Computed values

crystal & symmetry & functional & result \\
\hline
NaPdInF6 & P-31c & r²SCAN & average Bader volume per Na atom 8.5 Å³; average Bader volume per Pd atom 15.4 Å³; average Bader volume per In atom 11.4 Å³; average Bader volume per F atom 15.5 Å³ \\
Rb2Ag2CaBr6 & C2/m & r2SCAN+rVV10 & average Bader volume per Rb atom 30.5 Å³; average Bader volume per Ag atom 23.8 Å³; average Bader volume per Ca atom 13.7 Å³; average Bader volume per Br atom 40.7 Å³ \\
MnCr2S4 & C2/m & r²SCAN & average Bader volume per Mn atom 11.1 Å³; average Bader volume per Cr atom 9.5 Å³; average Bader volume per S atom 23.0 Å³ \\
Ba2In7Ge & P-4m2 & r²SCAN & average Bader volume per Ba atom 30.2 Å³; average Bader volume per In atom 29.7 Å³; average Bader volume per Ge atom 28.8 Å³ \\
ordered AgTe0.5Se1.5 & Cc & r2SCAN+rVV10 & average Bader volume per Ag atom 19.3 Å³; average Bader volume per Te atom 23.3 Å³; average Bader volume per Se atom 24.9 Å³ \\
RbNaSnO3 & C2/c & r²SCAN & average Bader volume per Rb atom 24.9 Å³; average Bader volume per Na atom 8.6 Å³; average Bader volume per Sn atom 12.1 Å³; average Bader volume per O atom 17.4 Å³ \\
NiCr2O4 & I41/amd & r2SCAN+U & average Bader volume per Ni atom 10.9 Å³; average Bader volume per Cr atom 7.6 Å³; average Bader volume per O atom 11.5 Å³ \\
RbPd2F5 & Imma & r²SCAN & average Bader volume per Rb atom 26.3 Å³; average Bader volume per Pd atom 15.8 Å³; average Bader volume per F atom 14.2 Å³ \\
Pd2Cu3Zn4 & C2/m & r²SCAN & average Bader volume per Pd atom 16.8 Å³; average Bader volume per Cu atom 12.3 Å³; average Bader volume per Zn atom 11.8 Å³ \\
Y3Pd4Zn7 & C2/m & r²SCAN & average Bader volume per Y atom 15.6 Å³; average Bader volume per Pd atom 22.5 Å³; average Bader volume per Zn atom 15.8 Å³ \\
La2Ni5Si4 & Fmmm & r²SCAN & average Bader volume per La atom 20.9 Å³; average Bader volume per Ni atom 14.6 Å³; average Bader volume per Si atom 14.9 Å³ \\
In12Sn6Bi & R-3m & r²SCAN & average Bader volume per In atom 27.8 Å³; average Bader volume per Sn atom 29.8 Å³; average Bader volume per Bi atom 39.5 Å³ \\
La3Ga2Ge4 & C2/m & r²SCAN & average Bader volume per La atom 23.7 Å³; average Bader volume per Ga atom 21.5 Å³; average Bader volume per Ge atom 25.1 Å³ \\
Mg4GaSn2 & I4/mmm & r²SCAN & average Bader volume per Mg atom 8.2 Å³; average Bader volume per Ga atom 36.7 Å³; average Bader volume per Sn atom 47.5 Å³ \\
Mg2FeTa2O8 & C2/c & r2SCAN+U & average Bader volume per Mg atom 4.7 Å³; average Bader volume per Fe atom 9.6 Å³; average Bader volume per Ta atom 9.4 Å³; average Bader volume per O atom 13.6 Å³ \\
C34H28CoN4O10 & P-1 & r2SCAN+rVV10 & average Bader volume per N atom 13.1 Å³; average Bader volume per H atom 5.1 Å³; average Bader volume per Co atom 9.0 Å³; average Bader volume per C atom 9.9 Å³; average Bader volume per O atom 16.6 Å³ \\
KCuHfS3 & Cmcm & r²SCAN & average Bader volume per K atom 20.3 Å³; average Bader volume per Cu atom 12.5 Å³; average Bader volume per Hf atom 12.2 Å³; average Bader volume per S atom 27.7 Å³ \\
SrPt2ZnGa2 & P-3m1 & r²SCAN & average Bader volume per Sr atom 19.3 Å³; average Bader volume per Pt atom 26.4 Å³; average Bader volume per Zn atom 12.5 Å³; average Bader volume per Ga atom 16.1 Å³ \\
ordered Ba0.5Ca0.5Pd2 & F-43m & r²SCAN & average Bader volume per Ba atom 23.1 Å³; average Bader volume per Ca atom 13.9 Å³; average Bader volume per Pd atom 21.1 Å³ \\
LaMnGe3 & Cmmm & r²SCAN & average Bader volume per La atom 22.7 Å³; average Bader volume per Mn atom 13.9 Å³; average Bader volume per Ge atom 23.0 Å³ \\
PtAg3Au12 & P4/mmm & r²SCAN & average Bader volume per Pt atom 17.4 Å³; average Bader volume per Ag atom 15.1 Å³; average Bader volume per Au atom 17.8 Å³ \\
MgZrCoRh & F-43m & r²SCAN & average Bader volume per Mg atom 5.3 Å³; average Bader volume per Zr atom 13.7 Å³; average Bader volume per Co atom 18.6 Å³; average Bader volume per Rh atom 25.1 Å³ \\
Ca2AgIn & Pmma & r²SCAN & average Bader volume per Ca atom 15.4 Å³; average Bader volume per Ag atom 36.1 Å³; average Bader volume per In atom 39.7 Å³ \\
Ba3Ca2Sb3 & P6_3/mcm & r2SCAN+rVV10 & average Bader volume per Ba atom 32.3 Å³; average Bader volume per Ca atom 17.1 Å³; average Bader volume per Sb atom 53.0 Å³ \\